| Compound | Space group | Case | Method | Result | measured |
|---|---|---|---|---|---|
| rhombohedral Ca₄Ag₃Ge | R-3m | - | r²SCAN | lattice constant a 5.158 Å; lattice constant c 25.65 Å; density 4.692 g/cm³; mean distance to the nearest neighbour 3.126 Å; shortest distance from Ge to its first shell of neighbours 3.130 Å; longest distance from Ge to its first shell of neighbours 3.141 Å | - |
| monoclinic SnPt₂O₆ | C2/m | sheared by +1.5% between the [001] and [010] axes | LDA | computed smallest direct gap 1.765 eV | - |
| cubic Ti (titanium) | Pm-3n | - | r²SCAN | density 4.478 g/cm³; mean distance to the nearest neighbour 2.686 Å; lattice constant a 5.217 Å; mean distance from the Ti site to its first shell of neighbours 3.006 Å | Ti (phase not stated): density 4510 kg/m³ (100 K) |
| Cr4AgZnTe8 | F-43m | - | PET-OMat-S (machine-learned potential) | longitudinal speed of sound in a polycrystal 3.433 km/s; transverse speed of sound in a polycrystal 1.612 km/s; elastic Debye temperature 180.2 K | - |